ScFeC2 (P63/mmc), temperature: 300 by PET-OMat, anharmonic (SCPH), static frequency at 300 K, on a structure that the potential relaxed and DFT didn't => static frequency of the lowest-lying zone-centre optic mode at 300 K by SCPH with a machine-learning interatomic potential 146 cm-1
Ca3Cu8O11 (P2/m), temperature: 300 by PET-OMat, anharmonic (SCPH), static frequency at 300 K, on a structure that the potential relaxed and DFT didn't => static frequency of the lowest-lying zone-centre optic mode at 300 K by SCPH with a machine-learning interatomic potential 29 cm-1